Calculated properties

unsupported (110) slab of rutile SnO2 (space group P42/mnm) containing 4 cation layers, 2 adsorbed HF per face in a 2×1 cell (43 Å²)
functional: r2SCAN+rVV10
remark: not checked against measurements; sensitive to the arrangement of H; the k-mesh can miss a band edge
ionisation energy (mean of both faces): 8.67 eV
electron affinity (mean of both faces): 6.41 eV
calculated band gap (counting any surface states): 2.3 eV

m-ZrO2 (001) slab in vacuum (P21/c, 6 cation layers), 2×1 cell, bare, 2 In and 1 V_O per 54 Å² cell with In substituted for Zr, dopants in the middle layers
functional: r2SCAN+rVV10
remark: not checked against measurements; the doped film is only metastable; the k-mesh can miss a band edge
ionisation energy (face with the higher vacuum level): 8.12 eV
ionisation energy (face with the lower vacuum level): 7.81 eV
electron affinity (face with the higher vacuum level): 4.46 eV
electron affinity (face with the lower vacuum level): 4.15 eV
calculated band gap (counting any surface states): 3.7 eV

a free-standing (211) film of 5 cation layers cut from antipolar orthorhombic (Pbca) Hf0.5Zr0.5O2, indexed on a 10.0 × 5.2 × 5.1 Å cell, Hf and Zr in alternate planes, with 4 × (O replaced by NH) on each face per 90 Å² cell
functional: r2SCAN+rVV10
remark: the same calculation in HSE06 missed its lab check; sensitive to the arrangement of H; the k-mesh can miss a band edge
ionisation energy (from the bulk band edge, face with the higher vacuum level): 6.59 eV
ionisation energy (from the bulk band edge, face with the lower vacuum level): 6.55 eV

m-ZrO2 (001) slab in vacuum (P21/c, 6 cation layers), 2×1 cell, bare, 2 Ga on Zr sites and 1 O vacancy per 54 Å² cell, dopants in the outermost cation layer
functional: one-shot HSE06 on r2SCAN+rVV10 orbitals and geometries
remark: not checked against measurements; the k-mesh can miss a band edge
ionisation energy (face near the dopants): 8.67 eV
ionisation energy (far face): 8.70 eV
electron affinity (face near the dopants): 3.40 eV
electron affinity (far face): 3.43 eV
calculated band gap (counting any surface states): 5.3 eV

a free-standing (211) film of 5 cation layers cut from antipolar orthorhombic (Pbca) HfO2, indexed on a 10.0 × 5.2 × 5.0 Å cell, with 4 × (O replaced by NH) on each face per 89 Å² cell
functional: r2SCAN+rVV10
remark: not checked against measurements; sensitive to the arrangement of H; the k-mesh can miss a band edge
ionisation energy (mean of both faces): 5.78 eV
electron affinity (mean of both faces): 1.78 eV
calculated band gap (counting any surface states): 4.0 eV

Pca2_1 HfO2 (100) slab in vacuum (6 cation layers), polar along c, 1×2 lateral cell, bare faces, 1 Mg for Hf with 1 O vacancy per 51 Å², dopants in the innermost layers
functional: one-shot HSE06 on r2SCAN+rVV10 orbitals and geometries
remark: not checked against measurements; the doped film is only metastable; the k-mesh can miss a band edge
ionisation energy (face with the higher vacuum level): 8.45 eV
ionisation energy (face with the lower vacuum level): 8.22 eV
electron affinity (face with the higher vacuum level): 3.17 eV
electron affinity (face with the lower vacuum level): 2.94 eV
calculated band gap (counting any surface states): 5.3 eV

(001) slab in vacuum with 6 cation layers cleaved from bulk α-PbO2-type GeO2 (space group Pbcn), 4.3 × 5.3 × 4.8 Å cell setting, 2×1 lateral supercell, uptake of 5 H2O per 46 Å² of each surface
functional: r2SCAN+rVV10
remark: the same calculation in HSE06 missed its lab check; some molecules are loosely bound and turn easily; sensitive to the arrangement of H; the k-mesh can miss a band edge
ionisation energy (from the bulk band edge, mean of both faces): 7.33 eV

free-standing (101) slab of tetragonal (P42/nmc) Hf0.5Zr0.5O2 with 6 cation layers, indexed on a 3.6 × 3.6 × 5.2 Å cell, Hf/Zr in alternating planes, bare, 2 Sm_Hf + 1 V_O per 45 Å² cell, dopants in the middle layers
functional: r2SCAN+rVV10
remark: not checked against measurements; the doped film is only metastable; the k-mesh can miss a band edge; 4f levels left out
ionisation energy (face with the higher vacuum level): 7.15 eV
ionisation energy (face with the lower vacuum level): 6.64 eV
electron affinity (face with the higher vacuum level): 3.14 eV
electron affinity (face with the lower vacuum level): 2.62 eV
calculated band gap (counting any surface states): 4.0 eV

Pca2_1 ZrO2 (100) slab in vacuum (6 cation layers), polar along c, 1×2 lateral cell, bare faces, 1 Ca for Zr with 1 O vacancy per 51 Å², dopants in the innermost layers
functional: one-shot HSE06 on r2SCAN+rVV10 orbitals and geometries
remark: not checked against measurements; the doped film is only metastable; the k-mesh can miss a band edge
ionisation energy (face with the higher vacuum level): 8.35 eV
ionisation energy (face with the lower vacuum level): 7.96 eV
electron affinity (face with the higher vacuum level): 3.49 eV
electron affinity (face with the lower vacuum level): 3.10 eV
calculated band gap (counting any surface states): 4.9 eV

m-ZrO2 (-111) slab in vacuum (P21/c, 6 cation layers), beryllium doping in the innermost layers, 1 Be in place of Zr plus 1 O vacancy per 44 Å², bare surfaces
functional: r2SCAN+rVV10
remark: not checked against measurements; the k-mesh can miss a band edge
ionisation energy (face with the higher vacuum level): 6.80 eV
ionisation energy (face with the lower vacuum level): 6.48 eV
electron affinity (face with the higher vacuum level): 3.42 eV
electron affinity (face with the lower vacuum level): 3.11 eV
calculated band gap (counting any surface states): 3.4 eV

Pca2_1 ZrO2 (111) slab in vacuum (6 cation layers), polar axis c, with 1 × (OH⁻ added on the positive face and H⁺ added on the negative face), doped with 2 N for O and 1 O vacancy per 46 Å² cell, dopants in the middle layers
functional: r2SCAN+rVV10
remark: not checked against measurements; the doped film is only metastable; sensitive to the arrangement of H; the k-mesh can miss a band edge
ionisation energy (polarization's positive face): 6.54 eV
ionisation energy (polarization's negative face): 5.92 eV
electron affinity (polarization's positive face): 2.67 eV
electron affinity (polarization's negative face): 2.05 eV
calculated band gap (counting any surface states): 3.9 eV

anatase TiO2 (101) (bulk I41/amd, free-standing slab, 6 cation layers), 2×1 cell, bare, 1 Al on Ti sites and 1 F on O sites per 39 Å² cell, dopants in the outermost cation layer
functional: one-shot HSE06 on r2SCAN+rVV10 orbitals and geometries
remark: not checked against measurements; the k-mesh can miss a band edge
ionisation energy (face near the dopants): 8.47 eV
ionisation energy (far face): 8.39 eV

Pca2_1 HfO2 (111) slab in vacuum (6 cation layers), polar axis c, 1 × (OH⁻ on +P face, H⁺ on −P face) per 45 Å² cell, 2 Gd on Hf sites and 1 O vacancy per cell, dopants in the outermost cation plane on the positive side
functional: one-shot HSE06 on r2SCAN+rVV10 orbitals and geometries
remark: not checked against measurements; includes a lasting rearrangement of the host; sensitive to the arrangement of H; the k-mesh can miss a band edge; 4f levels left out
ionisation energy (polarization's positive face): 6.70 eV
ionisation energy (polarization's negative face): 7.06 eV
electron affinity (polarization's positive face): 0.89 eV
electron affinity (polarization's negative face): 1.25 eV
calculated band gap (counting any surface states): 5.8 eV

free-standing (101) slab of tetragonal (P42/nmc) ZrO2 with 6 cation layers, indexed on a 3.6 × 3.6 × 5.2 Å cell, bare, doped with 1 Y for Zr and 1 interstitial H per 45 Å² cell, dopants in the middle layers
functional: r2SCAN+rVV10
remark: not checked against measurements; the doped film is only metastable; the k-mesh can miss a band edge
ionisation energy (face with the higher vacuum level): 7.17 eV
ionisation energy (face with the lower vacuum level): 6.85 eV
electron affinity (face with the higher vacuum level): 3.09 eV
electron affinity (face with the lower vacuum level): 2.76 eV
calculated band gap (counting any surface states): 4.1 eV